DFT results

## the reactant complex of the gas-phase reaction WF6 + Si(NH2)4 → W(NHSi(NH2)3)F5 + HF, singlet; second reactant: a molecular model of an amino group; surface modeled: silicon nitride
ωB97X-D3(BJ) results
S<sub>rel</sub> (298 K, 1 bar, separated reactants as zero): -155.7 J/(mol K)
Hirshfeld fragment charge (first reactant): -0.27 e

## Ga1 In1 O4 Zn1 (P2/m), oxygen–indium divacancy (V<sub>O</sub>–V<sub>In</sub>), Ga and Zn ordered in rows, charge -1, on the O site with 1 Zn at 1.98 Å and 3 In at 2.15 to 2.17 Å and the In site with 6 O at 2.15 to 2.21 Å, atom: In with 5 O at 2.08 to 2.23 Å, 2.4 Å from the defect
r²SCAN results
QTAIM atomic charge of In in the ground state: 1.87 e
In Bader charge variation ΔQ with respect to the perfect lattice: -0.07 e

## α-cristobalite SiO<sub>2</sub>(101) with 4.9 F atoms per nm², ligand transfer F* + Si(CH3)3(NMe2) → NMe2* + SiF(CH3)3, which hands NMe2 to a top Si atom (originally bonded to 3 O and 1 F), in-plane supercell area: 1.63 nm2
ωB97M-V//r2SCAN+rVV10 with a CCSD(T) cluster correction results
remark: not checked against measurements
initial-state adsorption energy E<sub>ads</sub> (negative values indicate binding): -0.56 eV
net reaction energy including product desorption, relative to the separated reactants: -0.40 eV
reaction energy from the separated reactants to the adsorbed products, before desorption: -0.84 eV
desorption energy of the gaseous reaction product: 0.44 eV

## 4H-SiC, substitutional B on the Si site paired with substitutional B on the C site (B<sub>Si</sub>–B<sub>C</sub>), 4H polytype, charge -1, spin 1/2, on the hexagonal site of Si and the quasi-cubic site of C, about Cs symmetry, nucleus: C with 1 B at 1.70 Å and 3 Si at 1.90 to 1.91 Å, 2.92 Å from the atom with the most spin, mean of 2 alike
HSE results
¹³C Fermi contact term a: 13.8 MHz
anisotropic ¹³C HFC A<sub>aniso</sub> (A∥ = A<sub>iso</sub> + 2A_aniso): 5.42 MHz
integrated spin magnetization in the atom's Voronoi volume: 0.050 electrons
s-orbital spin population in the atom's PAW sphere: 0.003 electrons
p-orbital spin population in the atom's PAW sphere: 0.025 electrons